DFT results

With LAK, we obtain for Cr8Al3B in P422 (remark: doubtful: it includes the strain energy of another functional's geometry) a formation energy of 0.6 eV/atom.
With DFT (PBEsol), we obtain for HfZrMo2 in Fm-3m a mean Fermi velocity of 4.456 10⁵ m/s, a shear modulus (Hill average) of 28.65 GPa, a Young's modulus (Hill average) of 81.29 GPa, an elastic constant C11 of 226.2 GPa, an elastic constant C12 of 137.2 GPa and an elastic constant C44 of 21.18 GPa.
With MACE-MPA-0+D3(BJ) (machine-learned potential), we obtain for CClF3 in Cmc2_1 (2 GPa) a volume of 14 Å³/atom.
Calculations on NbAuAl in Cmcm with PBEsol+DMFT yield a largest lasting moment of a d shell in the paramagnet of 0.241 μB, a largest instantaneous moment of a d shell of 1.796 μB and a mass enhancement of the quasiparticles of 1.194.
With MACE-MPA-0 (machine-learned potential), we obtain for Mo2GaC MAX phase ((0001)-plane biaxial strain: -1%) a lowest optical phonon at the zone centre (negative if imaginary) of 58.08 cm⁻¹.
With HSE06 hybrid DFT, we obtain for K2BiOF5 in I4mm a density of 3.703 g/cm³, a mean distance to the nearest neighbour of 2.194 Å and a lattice constant a of 6.033 Å.
With PET-OMat-S+D3(BJ) (machine-learned potential), we obtain for Sb8Te5S7 in Pm a formation energy of -0.2 eV/atom.
With r2SCAN0, we obtain for Mg2Si in Fm-3m ((111)-plane biaxial strain: -2%) a computed smallest direct gap of 3.462 eV, an energy relative to the unstrained cell of 8.394 meV/atom and a mean in-plane stress, positive in tension of -3.218 GPa. In experiments on unstrained Mg2Si (fluorite, Fm-3m), the smallest direct gap is 2.1 eV (Γ15 to Γ1 transition, from optical spectra).
Calculations on Hf4SiGe3 in Pm with r2SCAN meta-GGA yield a mean distance from Si to its 9 nearest neighbours of 2.720 Å and a mean distance from Ge to its 9 nearest neighbours of 2.754 Å.
With r2SCAN meta-GGA, we obtain for PbB2ZrSO5 in P1 a static dielectric constant of 19.
With HSE06 hybrid DFT, we obtain for SrPd2In in P6_3/mmc (uniaxially strained by +1% along [11-20], zero transverse strain) a density of states within about 0.2 eV of the Fermi level of 0.381 states/eV per atom, an energy relative to the unstrained cell of 1.019 meV/atom and a uniaxial stress, positive in tension of 1.362 GPa.
Calculations on SrAlB2O6 in R-3 with HSE06 hybrid DFT yield a lowest optical phonon at the zone centre (negative if imaginary) of 80.16 cm⁻¹.
Calculations on Pb2CdS3 in P-3m1 with HSE06 hybrid DFT yield a computed smallest direct gap of 1.341 eV.
Calculations on LaLuCu2O2Te2 in P4mm with TASK yield a computed smallest direct gap of 1.998 eV.
With rVV10, we obtain for CaMgSbCl in R-3m a volume of 28 Å³/atom.
With MACE-MPA-0 (machine-learned potential), we obtain for Rb4NbO4 in C2/m (remark: without LO-TO splitting) a highest zone-center phonon of 650 cm-1.
With r2SCAN meta-GGA, we obtain for RhTeS2 in C2/m ((001)-plane biaxial strain: +0.8%) a lattice constant a of 6.241 Å, a lattice constant b of 3.595 Å, a lattice constant c of 7.903 Å, a density of 5.707 g/cm³, a mean distance to the nearest neighbour of 2.451 Å and a shortest distance from Rh to its first shell of neighbours of 2.383 Å.
Calculations on Au2InSnSb2 in R3m with HISS (remark: doubtful: it relaxed to a cell whose proportions differ from the given one's by over 8%) yield a volume of 26 Å³/atom.
Calculations on CrCo5 in P-62m with DFT (PBEsol) (remark: doubtful) yield a lowest optical phonon at the zone centre (negative if imaginary) of 201.5 cm⁻¹.
With r2SCAN meta-GGA, we obtain for BaSiO3 in R-3m (-4.5% uniaxial strain along [1-100], other dimensions held) (remark: without LO-TO splitting) a highest zone-center phonon of 832 cm-1.
Calculations on Cu2Ge4Sb5As in Cm with DFT (PBEsol) yield a longitudinal speed of sound in a polycrystal of 4.043 km/s, a transverse speed of sound in a polycrystal of 2.144 km/s and an elastic Debye temperature of 239.7 K.
Calculations on Ge2Si in P-3m1 with r2SCAN meta-GGA yield a lattice constant a of 3.953 Å, a lattice constant c of 9.677 Å, a density of 4.396 g/cm³ and a mean distance to the nearest neighbour of 2.412 Å.
With r2SCAN meta-GGA, we obtain for ZnCd3S3Se in P3m1 (1 GPa) a volume of 24 Å³/atom.
With PBEsol+U, we obtain for Mg2PbZnSe4 in I-42m a volume of 27 Å³/atom.